α-cristobalite SiO2(101) at a surface chlorine coverage of 4.9 nm⁻², surface Si atom (bonded to 3 O and Cl; 1.9 Å below the surface's top heavy atom; one of 4 alike) / HSE06 ΔSCF on r²SCAN+rVV10 geometries (remark: its lab check passed, but had no case like this) / core-level Si 2p3/2 binding energy (from the vacuum level, calibrated to one measured line) 109.23 eV / core-level Si 2p3/2 binding-energy shift (relative to the substrate's own line) 0.16 eV
Cl–Si(100)(2×1) with one Si–Cl bond per dimer atom, surface Si atom (bonded to 3 Si, and to N of the adsorbate; 1.7 Å below the adsorbate-free surface's top heavy atom) beside reacted Zr(NMe2)4 (split into C6H18ClN3Zr (with Cl from the slab, with no bond to the surface) and C2H6N (on Si)), coverage 0.85 per nm² / HSE06 ΔSCF on r²SCAN+rVV10 geometries (remark: its lab check passed, but had no case like this; other products may be lower) / core-level Si 2p3/2 binding energy (from the vacuum level of the adsorbate-free surface, calibrated to one measured line) 105.86 eV / core-level Si 2p3/2 binding-energy shift (relative to the substrate's own line) 0.79 eV